Computed values

CaLaY<sub>3</sub>Si<sub>3</sub>O<sub>13</sub> in P6<sub>3</sub>, #173
functional: r²SCAN
mass density: 4.65 g/cm3
energy of cohesion: 6.87 eV/atom

Ba<sub>2</sub>AlTaO<sub>6</sub> in Fm-3m, #225
functional: r²SCAN
mass density: 7.58 g/cm3
energy above the convex hull of competing phases: 0 meV per atom
energy of cohesion: 6.57 eV/atom

HfNiSi in Pnma
functional: r²SCAN
mass density: 10.18 g/cm3
energy of cohesion: 6.14 eV/atom
total DOS at the Fermi energy: 0.12 per eV per atom

FeO in I4<sub>1</sub>/acd, #142
functional: r2SCAN+U
mass density: 4.95 g/cm3
energy above the convex hull of competing phases: 63 meV per atom
observed: FeO (wüstite, Fm-3m): density = 5.9 g/cm³

PaRh6SbAs3 in P-6m2
functional: r²SCAN
mass density: 10.96 g/cm3
energy above the convex hull of competing phases: 56 meV per atom
energy of cohesion: 5.18 eV/atom
total DOS at the Fermi energy: 0.56 per eV per atom

V2Ni3Sb3 in Imm2
functional: r2SCAN+rVV10
mass density: 7.46 g/cm3
energy above the convex hull of competing phases: 30 meV per atom
energy of cohesion: 4.37 eV/atom
total DOS at the Fermi energy: 0.50 per eV per atom

RbSc(SO<sub>4</sub>)<sub>2</sub> in R-3, #148
functional: r²SCAN
mass density: 3.04 g/cm3
energy above the convex hull of competing phases: -21 meV per atom
energy of cohesion: 5.00 eV/atom

LuScO<sub>3</sub> in R-3, #148
functional: r²SCAN
mass density: 7.06 g/cm3
energy above the convex hull of competing phases: 47 meV per atom
energy of cohesion: 7.19 eV/atom

LiBPO4F in Cc
functional: r²SCAN
mass density: 2.48 g/cm3
energy above the convex hull of competing phases: 30 meV per atom
energy of cohesion: 5.52 eV/atom

ScPdAs in F-43m, #216
functional: r2SCAN+rVV10
mass density: 6.70 g/cm3
energy above the convex hull of competing phases: 89 meV per atom
energy of cohesion: 5.05 eV/atom

CsCuSnAs2 in I-4m2
functional: r2SCAN+rVV10
mass density: 5.83 g/cm3
energy above the convex hull of competing phases: 75 meV per atom
energy of cohesion: 3.19 eV/atom
total DOS at the Fermi energy: 0.12 per eV per atom

NaAg3O4 in C2/m
functional: r²SCAN
mass density: 6.31 g/cm3
energy of cohesion: 3.08 eV/atom

Ba2InRuO6 in Fm-3m
functional: r²SCAN
mass density: 7.02 g/cm3
energy above the convex hull of competing phases: -46 meV per atom
energy of cohesion: 5.20 eV/atom

LuTiSbO<sub>6</sub> in P312, #149
functional: r²SCAN
mass density: 6.70 g/cm3
energy above the convex hull of competing phases: 30 meV per atom
energy of cohesion: 5.99 eV/atom

KPtAs in P-6m2, #187
functional: r²SCAN
mass density: 6.57 g/cm3
energy of cohesion: 3.65 eV/atom
total DOS at the Fermi energy: 0.71 per eV per atom

FeSn<sub>3</sub>O<sub>3</sub>N in Imm2, #44
functional: r2SCAN+rVV10
mass density: 6.49 g/cm3
energy above the convex hull of competing phases: 131 meV per atom
energy of cohesion: 4.59 eV/atom

CaMn<sub>4</sub>O<sub>8</sub> in Cm, #8
functional: r²SCAN
mass density: 4.55 g/cm3
energy above the convex hull of competing phases: 10 meV per atom
energy of cohesion: 5.18 eV/atom

Cs<sub>2</sub>ThCl<sub>6</sub> in P-3m1, #164
functional: r2SCAN+rVV10
mass density: 4.01 g/cm3
energy above the convex hull of competing phases: -80 meV per atom
energy of cohesion: 4.31 eV/atom

LaFe<sub>2</sub>AsN in Cmcm, #63
functional: r²SCAN
mass density: 7.29 g/cm3
energy above the convex hull of competing phases: 3 meV per atom
energy of cohesion: 4.98 eV/atom
total DOS at the Fermi energy: 0.31 per eV per atom

H3Br3O2 in P1
functional: optB86b-vdW
mass density: 2.69 g/cm3

CaF<sub>2</sub> in Fm-3m, #225
functional: r²SCAN
mass density: 3.22 g/cm3
energy above the convex hull of competing phases: -1389 meV per atom
energy of cohesion: 5.53 eV/atom
observed: density = 3.18 g/cm³ (natural), cohesive energy = 1548 kJ/mol (298 K, enthalpy of atomization at 25 C)

Sr<sub>3</sub>LaNi<sub>2</sub>O<sub>8</sub> in Amm2, #38
functional: r²SCAN
mass density: 6.02 g/cm3
energy above the convex hull of competing phases: -5 meV per atom
energy of cohesion: 5.41 eV/atom
total DOS at the Fermi energy: 0.06 per eV per atom

Cs<sub>2</sub>CoS<sub>2</sub> in Ibam, #72
functional: r²SCAN
mass density: 4.07 g/cm3
energy above the convex hull of competing phases: -52 meV per atom
energy of cohesion: 3.45 eV/atom

Mn<sub>2</sub>NiP in P4/nmm, #129
functional: r2SCAN+rVV10
mass density: 7.22 g/cm3
energy above the convex hull of competing phases: 239 meV per atom
energy of cohesion: 4.15 eV/atom
total DOS at the Fermi energy: 0.50 per eV per atom

CaMgP<sub>2</sub>Se<sub>6</sub> in Pc, #7
functional: r2SCAN+rVV10
mass density: 4.21 g/cm3
energy of cohesion: 3.58 eV/atom

IrPt<sub>2</sub>B<sub>2</sub> in P6<sub>3</sub>/mmc, #194
functional: r²SCAN
mass density: 16.74 g/cm3
energy of cohesion: 6.41 eV/atom
total DOS at the Fermi energy: 0.33 per eV per atom

Rb<sub>3</sub>HgF<sub>5</sub> in P6<sub>3</sub>/mcm, #193
functional: r2SCAN+rVV10
mass density: 5.38 g/cm3
energy above the convex hull of competing phases: 53 meV per atom
energy of cohesion: 3.34 eV/atom

CaCu<sub>4</sub>P<sub>2</sub> in R-3m, #166
functional: HSE
mass density: 5.62 g/cm3
energy above the convex hull of competing phases: 23 meV per atom

LaMn<sub>2</sub>Ni<sub>3</sub> in Pmma, #51
functional: r²SCAN
mass density: 7.48 g/cm3
energy above the convex hull of competing phases: 61 meV per atom
energy of cohesion: 4.28 eV/atom
total DOS at the Fermi energy: 0.60 per eV per atom

TlBa2YCu2O7 in P4/mmm
functional: r²SCAN
mass density: 7.21 g/cm3
energy above the convex hull of competing phases: -4 meV per atom
energy of cohesion: 4.98 eV/atom

ScNbMoO7 in R3
functional: r²SCAN
mass density: 2.77 g/cm3
energy above the convex hull of competing phases: 83 meV per atom
energy of cohesion: 6.37 eV/atom

SrBe(OH)<sub>4</sub> in C2, #5
functional: r2SCAN+rVV10
mass density: 3.13 g/cm3
energy above the convex hull of competing phases: 27 meV per atom
energy of cohesion: 4.58 eV/atom